First-principles data

KAg3Sn4Ge3Si3As12 in R3 by r2SCAN+rVV10 -> V/N 24.1 Å³/atom
Mg2NbO2F3 in Pnma by r2SCAN -> G 74 GPa, elastic modulus 185 GPa
Ca2AsSe in R-3m by r2SCAN -> density 3.67 g/cc, cohesive energy 4.02 eV atom⁻¹, density of states at the Fermi energy 0.385 per eV per atom
Be4PoTe3 in R3m, temperature: 300 by Boltzmann equation in PET-MAD, on a structure that the potential relaxed and DFT didn't -> ratio of coherences' conductivity κ_C to total lattice thermal conductivity at 300 K (Boltzmann equation, machine-learned force field) 0.35 %, 4-phonon scattering normalised by total scattering for heat-transporting modes at 300 K (phonon Boltzmann equation, MLFF) 11.0 %, Λ_50 at 300 K (phonon BTE, MLIP) 124.1 nm, lattice thermal conductivity along the a axis at 300 K from the Boltzmann transport equation with a machine learning interatomic potential 43.60 W/(m·K), bb component of the lattice thermal conductivity tensor at 300 K (BTE with MLIP force constants) 43.60 W/(m·K), κ_L along c at 300 K (MLIP-BTE) 21.68 W/(m·K)
Cs4Si4Te3Se7 in P213 by r2SCAN+rVV10 -> total magnetic moment per atom 0.00 Bohr magnetons per atom
Na2VO3 (sodium vanadium oxide) in Cmc2_1 by r2SCAN+U (remark: the magnetic order is undecided) -> highest magnetic moment on any atom 0.75 μB, spontaneous magnetization 0.14 T, lowest energy among non-FM spin configurations, referenced to FM 0.2 meV per magnetic atom
Hf13Zr4C8 (hafnium zirconium carbide) in P3m1 by r2SCAN, from the Fermi surface -> ⟨ω_p⟩ 2.63 eV
Li2AgBi in F-43m by r2SCAN, with independent particles -> film k at 365 nm 3.38, refractive index n of the film at 365 nm 3.84
PrSb3S6 in P21/m by r2SCAN+rVV10 -> formation enthalpy -0.84 eV atom⁻¹
BaPbS3 (barium lead sulfide) in Pnma, (112) face by r2SCAN -> specific surface energy 0.09 J/m^2
InGaSe3 (indium gallium selenide) in R3m by at 0 K, r2SCAN+rVV10 -> largest clamped electro-optic coefficient 12.15 pm/V, maximum n³r (clamped) 246.0 pm/V, n³r^S/ε in the optimum orientation (ε ∥ applied field) 27.63 pm/V
CaMg2Bi2 in P-3m1 by r2SCAN+rVV10 -> LTC in the direction of easiest heat flow at 300 K from the phonon Boltzmann equation at the r2SCAN level 5.12 W/(m·K)
PdSeS in Pca21 by r2SCAN+rVV10 -> G 23 GPa, elastic modulus 60 GPa
GaSn2Br5 (gallium tin bromide) in I4/mcm, (112) face by r2SCAN+rVV10 -> specific surface energy 0.23 J/m^2
Cu2SiTe3 in Cmc2_1, temperature: 600, bands: hse06, carriers: holes, doping: 19 by strained cells' levels (r2SCAN, without spin-orbit coupling) -> deformation potential constant for holes 2.3 eV
Cd2InSbTe2 in Pmn2_1 by DD-r2SCANH with spin-orbit coupling -> excess of the smallest direct bandgap over the fundamental bandgap at the DD-r2SCANH level 0.00 eV
ordered Mg0.5Zn0.5SiN2 in P2_1, temperature: 300, grain: 20, mass of: Zn, mass: 24.3 by Boltzmann equation in r2SCAN, with Zn's mass set to 24.3 -> mean phonon thermal conductivity κ_ph for 20 nm grains at 300 K from the Boltzmann transport equation with r2SCAN force constants and an altered mass for one atomic species 9.49 W/(m·K)
HgAsP3 in P3m1 by a fit to the RPA's screening (on r2SCAN's bands) -> range-separation parameter μ 1.22 Å⁻¹
V3BeN (vanadium beryllium nitride) in Cmcm by r2SCAN -> bulk modulus B_0 230 GPa
Ba6ZrO8 (barium zirconium oxide) in Fm-3m by r2SCAN -> r2SCAN electronic dielectric constant 3.68
ordered CdTe0.8S0.2(01-12) slab in R3m by r2SCAN -> specific surface energy 0.31 J/m^2
Cs2Cd2Te3 (cesium cadmium telluride) in P4_12_12 by HSE06 -> calculated VBM–CBM gap 1.50 eV
CuFeO2 (cuprous ferrite) in I-4m2 by r2SCAN+U -> bulk modulus B_0 106 GPa [measured: CuFeO2 (delafossite, R-3m): bulk modulus 156 GPa (powder, 3rd-order Birch-Murnaghan fit, high-pressure XRD)]
CuB4As3S2 in I-4m2 by HSE06 -> calculated VBM–CBM gap 1.18 eV